Calculations on the reaction [C6H6O3P]* + HfCl4 → Cl* + [C6H6O3P]HfCl3* at a full inhibitor layer of phenylphosphonic acid (bound by PhPO3H2 + OH* → PC6H5O3* + H* + H2O; 3.3 per nm²) on a-HfO2 with an OH site density of 6.7 sites/nm² (1.19 nm² cell) with HSE06-D3(BJ)//r2SCAN+rVV10 (remark: not checked against measurements; one patch of a glass that a learned potential made; the top may be a constrained point on the way into the layer; the top of the way in, as none of the reaction's own was located) yield an apparent barrier (transition state vs. separated reactants) of -0.62 eV.